Sr₂Y₂O₅ (P4/mmm) by vdW-DF2 (remark: doubtful: it includes the strain energy of another functional's geometry) -> formation energy -3.5 eV/atom
FeAgO4 (I-4), -0.8% biaxial strain in the (100) plane by r²SCAN -> net magnetic moment 0.2 μB/atom
ScBi4Se7 (P-3m1) by r2SCAN+rVV10 -> volume 28 Å³/atom
C₁₀H₈N₂ (P2₁/c), at 4.5 GPa by r2SCAN+D3(BJ) -> calculated smallest direct gap 2.977 eV